Computed values

| formula | theory | phonon energy below which half of the resistivity at 77 K lies [meV] |
|---|---|---|
| A7 P | r2SCAN | 14 |